Simulation summary

According to GFN1-xTB (tight binding), the Bi_{Nb} defect in NbSi₄C₅ (space group P3m1, No. 156) (1 of 7 replaced) has a density of states N(E) averaged over approximately EF ± 0.4 eV of 0.289 states/eV per atom.
At the HSE06 level, CaMg₄Rh (space group Pmma, No. 51) shows a density of states N(E) averaged over approximately EF ± 0.4 eV of 0.442 states/eV per atom.
According to LAK, a neutral Au-on-Bi antisite in AuNiBi (space group F-43m) (24-atom cell) has a density of states N(E) averaged over approximately EF ± 0.4 eV of 0.570 states/eV per atom.
At the r2SCAN level, the Cl_{C} defect (site 1 of 2) in Ta₄AlC₃ MAX phase (16.7% Cl substitution) shows a density of states N(E) averaged over approximately EF ± 0.4 eV of 0.353 states/eV per atom.
According to r2SCAN+D3(BJ)-ATM, the neutral V_{Sc} defect in Sc₃Pd₂Al₃Si (space group P31m, No. 157) (54-atom host supercell) has a density of states N(E) averaged over approximately EF ± 0.4 eV of 0.422 states/eV per atom.
According to BEEF-vdW, HT-TiPtGe (space group Pnma) has a density of states N(E) averaged over approximately EF ± 0.4 eV of 0.484 states/eV per atom.
According to r2SCAN+D3(BJ)-ATM, the F_{N} defect (site 3 of 3) in Ti₅NbC₃N₃ (space group P3m1, No. 156) (1 of 12 replaced) has a density of states N(E) averaged over approximately EF ± 0.4 eV of 0.330 states/eV per atom.
According to MS-PBEl, Sn substituting for Co in TaCo2 (space group Fd-3m) (1 in 16) has a density of states N(E) averaged over approximately EF ± 0.4 eV of 1.163 states/eV per atom, a spin polarisation in the vicinity of the Fermi level of -5.53 %, a net spin magnetic moment per cell of 18.46 μ_B and a maximum spin magnetic moment on a single atom of 1.213 μ_B.
At the HSE06 level, the Sb_{Sn} defect in SnSi₆C (space group P3m1, No. 156) (1 of 4 replaced) shows a density of states N(E) averaged over approximately EF ± 0.4 eV of 0.092 states/eV per atom.
According to HSE06, Nb substituting for Hf (site 1 of 3) in Hf3VN4 (space group R-3m) (5.56% Nb) (remark: doubtful: the cells may differ in a second way, such as a distortion that only some of them made, so their differences needn't come from the stated change) has a density of states N(E) averaged over approximately EF ± 0.4 eV of 0.262 states/eV per atom.
According to r2SCAN, the neutral V_{Sr} defect (9-fold site) in BaSr₃Pd (space group I4mm, No. 107) (25-atom host supercell) has a density of states N(E) averaged over approximately EF ± 0.4 eV of 0.790 states/eV per atom.
According to LDA (VWN), Au substituting for Zn in Mg2IrZn2 (space group C2/c) (1 in 12) has a density of states N(E) averaged over approximately EF ± 0.4 eV of 0.342 states/eV per atom.
At the HSE06 level, AgCu₁₅Al₄ (space group P4/mmm, No. 123) shows a density of states N(E) averaged over approximately EF ± 0.4 eV of 0.243 states/eV per atom.
At the HSEsol level, IrPt₁₁Pd₈Si₁₀ (space group C2, No. 5) shows a density of states N(E) averaged over approximately EF ± 0.4 eV of 0.293 states/eV per atom.
According to HSE06, Pt₃Ag (space group C2/m, No. 12) has a density of states N(E) averaged over approximately EF ± 0.4 eV of 0.713 states/eV per atom.
According to BEEF-vdW, PtSbS (space group P2₁3, No. 198) has a density of states N(E) averaged over approximately EF ± 0.4 eV of 0.433 states/eV per atom.